Calculated properties

When MgRu3Os3Al2Si7 [P-1] is calculated with r2SCAN+rVV10, the ρ is 8.51 g/cm^3, the energy relative to the most stable decomposition products is 9 meV per atom and the energy of cohesion is 6.12 eV per atom.

When Zr₃CS₄ [R3̄m, No. 166] is calculated with r²SCAN, the ρ is 4.19 g/cm^3, the energy relative to the most stable decomposition products is 137 meV per atom, the energy of cohesion is 6.08 eV per atom and the N(E_F) is 0.08 per eV per atom.

When Cu₂MgGeSe₄ [I4̄, No. 82] is calculated with r2SCAN+rVV10, the ρ is 5.02 g/cm^3, the energy relative to the most stable decomposition products is 31 meV per atom and the energy of cohesion is 3.68 eV per atom.

We ran r²SCAN on ScFe₂Ge [I4/mmm, No. 139] and found that its ρ is 6.42 g/cm^3, its energy relative to the most stable decomposition products is 361 meV per atom, its energy of cohesion is 4.40 eV per atom and its N(E_F) is 0.61 per eV per atom.